Computed values

DFT-r2SCAN predicts that the (Zn_{Ga} + As_{Ga}) complex in zinc-blende GaAs (F4̄3m) (in the q = -1 charge state) (remark: such values missed their lab check, which had only other elements; one k-point can split like atoms by about 0.3 eV) has a ΔEB(Ga 2p) relative to the perfect crystal (initial state, mean of 2 atoms 3.5 Å from the defect centre) of -0.33 eV, a ΔEB(Ga 2p) relative to the perfect crystal (initial state, mean of 2 atoms 5.2 Å from the defect centre) of -0.13 eV, a ΔEB(Ga 2p) relative to the perfect crystal (initial state, mean of 2 atoms 5.3 Å from the defect centre) of -0.27 eV and a Ga 2p XPS binding energy shift from the pristine host (initial-state approximation, one atom 6.0 Å away from the defect center) of -0.13 eV.